DFT results

Calculations on Li2PbF6 [P-31m] with DFT-LDA yield a heat of formation of -2.62 eV per atom.
With vdW-DF2, we obtain for NaGeCl3 [R3c] (remark: without LO-TO splitting) an ω_max(Γ) of 233 cm-1.
With LAK, we obtain for HfAl2 [Cmmm, No. 65] an electronic density of states near the Fermi level (within about 0.2 eV) of 0.282 states/eV per atom.
Calculations on Ca5NbO6 [C2/m] (-1.2% uniaxial strain along [100]) with r2SCAN meta-GGA (remark: without LO-TO splitting) yield an ω_max(Γ) of 443 cm-1.
Calculations on hcp cobalt [P6_3/mmc, No. 194] (-2% uniaxial strain along [1-100]) with PBEsol+DMFT yield a long-time d-shell moment in the paramagnet (maximum over sites) of 0.625 μ_B, a maximum instantaneous local moment of a d shell of 1.578 μ_B and a quasiparticle mass enhancement of 1.992.
With DFT (PBEsol), we obtain for wurtzite BAs [P63mc] (-3% uniaxial strain along [0001]) a strain energy of 15.22 meV/atom and a σ (uniaxial, tension positive) of -12.11 GPa.
Calculations on CsLiCdS2 [I-4m2, No. 119] with DFT (PBEsol) yield an average electron effective mass of 0.24 m_e.
Calculations on LaAg2HgSi [I4mm, No. 107] with HSE06 hybrid DFT yield an electronic density of states near the Fermi level (within about 0.2 eV) of 0.349 states/eV per atom.
Calculations on SrNi2Si2 [I4/mmm] (-3.6% biaxial strain in the (001) plane) with HSE12s yield a calculated band-gap energy of 0.00 eV.
Calculations on Ga2Se2S [Cm, No. 8] with r²SCAN+D3(BJ) yield a crystallographic density D_x of 4.935 g/cm³, a mean nearest-neighbour distance of 2.377 angstrom, a cell length a of 19.21 angstrom, a lattice parameter b of 3.753 angstrom, a unit-cell edge length c of 6.153 angstrom and a β angle of the conventional unit cell of 91.36 degrees.
Calculations on ScSn2NbO6 [Amm2, No. 38] with r2SCAN meta-GGA (remark: doubtful) yield an average electron effective mass of 1.01 m_e.
With HSE06+BSE, we obtain for NO2 [Im-3] (at 4 GPa) a binding energy of the lowest Q = 0 exciton of 3.251 eV and an energy of the lowest optically active exciton of 3.354 eV.